{"formula": "Mg2Ni3Cu", "sg": "R-3m", "case": "(21-31) surface, no spin", "xc": "DFT-r2SCAN", "workfunction [eV]": 3.90}
{"formula": "CoMn₂As₃", "sg": "P6₃/mmc", "case": "(10-16) surface plane", "xc": "DFT-r2SCAN", "workfunction [eV]": 4.62}